Calculated properties

Q: What does HISS give for VNi$_{2}$Al (P4/mmm) (under biaxial strain of -1% in the (001) plane)?
A: The calculated band gap is 0.00 eV.
As measured, unstrained VNi2Al (Heusler, Fm-3m) has a band gap of 0 eV (a metal, no gap).

Q: What does HSE06 give for Zr$_{2}$ReTe$_{6}$ (C2/m) (remark: doubtful)?
A: The net magnetic moment is 0.21 μB/atom.

Task: estimate the PBEsol result for Hf$_{2}$IrGa$_{3}$ (R$\bar{3}$m).
Answer: volume 16.1 Å³/atom

Task: estimate the LDA result for C$_{6}$H$_{2}$B$_{2}$Cl$_{2}$Se$_{4}$ (P$\bar{1}$) (-3% biaxial strain in (001), no Poisson relaxation) (remark: doubtful).
Answer: mean electron effective mass 1.25 m_e